Calculated properties

A neutral N interstitial in Ta3Ni (Pm-3n) (32-atom cell, Ni-rich) was studied in DFT (LDA) (remark: doubtful: it includes the strain energy of another functional's geometry), where its formation energy equals -1.5 eV.
intermetallic Ca4PtAu(101) (P4/mmm, tetragonal) (8.1 Å thin film) was studied in PET-OMat-S (machine-learned potential), where its surface energy equals 0.4 J/m².
Na2CdTiO4 (sodium cadmium titanium oxide) (I-4, tetragonal) was studied in DFT-PBEsol, where its formation energy equals -2.1 eV per atom.
HgCd4S4Te(100) (Imm2, orthorhombic) (4.2 Å thin film) was studied in vdW-DF-cx, where its electron affinity equals 3.6 eV.
Within MACE-MPA-0 (machine-learned potential), the neutral silicon vacancy in Ga2CaSiN4 (I-42m, tetragonal) (relative to the pure elements, supercell of 32 atoms) is found to have a formation energy of 9.9 eV.
The neutral calcium vacancy in intermetallic Ca2Zn3Ga4Al (P-4m2, tetragonal) (simulation box of 40 atoms) was studied in DFT-r2SCAN, where its density of states within about 0.4 eV of the Fermi level equals 0.280 states/eV per atom.
Co7Cu2Ag (Amm2) was studied in PET-OMat-S (machine-learned potential), where its shear modulus (Hill average) equals 56.44 GPa, its Young's modulus (Hill average) equals 151.5 GPa, its highest zone-centre vibration of the computed cell equals 271.7 cm⁻¹, its energy of mixing from Co7Ag3 and Co7Cu3 in the Amm2 structure equals 7.466 meV/atom, its Poisson's ratio (Hill average) equals 0.342 and its longitudinal speed of sound in a polycrystal equals 5.076 km/s.
Br substituting for Se (site 2 of 4) in Mg3Cd3S2Se4 (Cm) (1 in 12) was studied in DFT-r2SCAN, where its lattice constant a equals 15.64 Å, its lattice constant b equals 4.243 Å, its lattice constant c equals 10.06 Å, its mean distance from the doped site to its 4 nearest neighbours equals 2.844 Å and its change in volume per atom equals 1.854 %.
The neutral vanadium vacancy in Mg2VO3 (magnesium vanadium oxide) (Immm, orthorhombic) (simulation box of 48 atoms) was studied in DFT-HSE06 (remark: doubtful: the result may owe much to the strain of another method's geometry), where its calculated widest gap near the Fermi level equals 1.149 eV and its calculated gap between filled and empty levels equals 0.239 eV.
The (001) surface plane of MgTiO3 (magnesium titanium oxide) (P-1, triclinic) (10.1 Å thin film) was studied in DFT-PBEsol, where its ionization energy equals 7.0 eV.
Ti4SiN2 (Cmcm) was studied in PBEsol+DMFT, where its largest lasting moment of a d shell in the paramagnet equals 0.102 μB, its largest instantaneous moment of a d shell equals 1.552 μB and its mass enhancement of the quasiparticles equals 1.179.
The (110) surface of Mg4Cu5Zn (P4/mmm) (6.5 Å film) was studied in DFT-r2SCAN, where its surface energy equals 1.1 J/m².
SrLa2ZrO6 (strontium lanthanum zirconium oxide) (R3, rhombohedral) was studied in DFT-r2SCAN, where its hole mass (harmonic mean over directions) equals 2.120 m_e, its shear modulus (Hill average) equals 48.44 GPa, its Young's modulus (Hill average) equals 126.9 GPa, its elastic constant C11 equals 224.4 GPa, its elastic constant C12 equals 120.5 GPa and its elastic constant C13 equals 67.68 GPa.
The (100) surface plane of Sr3Cr2O8 (strontium chromium oxide) (C2, monoclinic) (4.3 Å thin film) was studied in PET-OMat-S (machine-learned potential), where its surface energy equals 0.7 J/m².
A neutral selenium-on-indium antisite defect in a sheet of InSbSSe2 (simulation box of 35 atoms) was studied in SCAN+rVV10 (remark: doubtful), where its electron affinity equals 4.6 eV.
Within r²SCAN+D3(BJ), a bismuth atom occupying a selenium lattice site (next to 2 Ti and 1 Zr) in ZrTiSe4 (zirconium titanium selenide) (P2/m, monoclinic) (6.25% Bi-doped) is found to have a density of states within about 0.4 eV of the Fermi level of 0.331 states/eV per atom.